1. KBeH3 in P63/mmc: DFT-r2SCAN net magnetic moment 0.00 μB/atom
2. Ga5ZnTa2 in #115: DFT-r2SCAN net magnetic moment 0.00 μB/atom
3. MnCaGe in #129: DFT-r2SCAN net magnetic moment 0.00 μB/atom
4. AcGe3 in #166: DFT-r2SCAN net magnetic moment 0.00 μB/atom